{"formula": "RbTlP", "sg": "C2/m", "xc": "r²SCAN", "mean distance from the Tl site to its 4 nearest neighbours [Å]": 2.832}